1. SiC (P63mc), interstitial O at the Si core of the Frank partial of vacancy type, 4H polytype, Burgers vector 1/4[0001], line along ⟨11-20⟩, fault plane (0001), lowest core structure found, one defect per 12.3 Å of line: r2SCAN (remark: this method missed its lab check in Si; the clean core has a lower form, which was corrected for) E$_{b}$ to the dislocation (E$_{b}$ > 0 attractive), E$_{F}$ − E$_{VBM}$ = 0.57 eV 6.10 eV, E$_{b}$ to the dislocation (E$_{b}$ > 0 attractive), E$_{F}$ − E$_{VBM}$ = 1.74 eV 5.75 eV
2. Si (Fd-3m), substitutional Ni on the Si site at a perfect 60° dislocation, Burgers vector 1/2⟨110⟩, line along ⟨110⟩, glide plane (111), core structure: glide set, with a 5/7 ring and its core atoms paired along the line, one defect per 15.4 Å of line: HSE06 on r2SCAN geometries (remark: the same calculation in r2SCAN missed its lab check) E$_{b}$ to the dislocation (E$_{b}$ > 0 attractive), E$_{F}$ − E$_{VBM}$ = 0.23 eV 2.22 eV, E$_{b}$ to the dislocation (E$_{b}$ > 0 attractive), E$_{F}$ − E$_{VBM}$ = 0.73 eV 2.06 eV
3. InP (F-43m), Cu_In at the In core of the perfect 60° dislocation, Burgers vector 1/2⟨110⟩, line along ⟨110⟩, glide plane (111), core structure: glide set, with a 5/7 ring and a single period, one defect per 16.7 Å of line: dielectric-dependent r2SCAN hybrid on r2SCAN geometries (remark: the same calculation in r2SCAN missed its lab check in Si) dislocation binding energy with the Fermi level at the middle of the band gap, positive if attractive, defect charge -2 in the bulk and 0 at the dislocation core 1.34 eV
4. GaAs (F-43m), Ge dopant on the As sublattice at the Ga-core Lomer dislocation (pure edge), Burgers vector 1/2⟨110⟩, line along ⟨110⟩, glide plane (001), core structure: 5/7 ring, one defect per 16.0 Å of line: r2SCAN (remark: this method missed its lab check in Si; may be much too strong, as the cell's other dislocations add to the shear; the clean dislocation would itself be charged; includes the potential of a charged line, which depends on the cell; the crystal between the cell's cores is strongly sheared) binding energy to the dislocation in charge state -1 (positive = attractive) 0.27 eV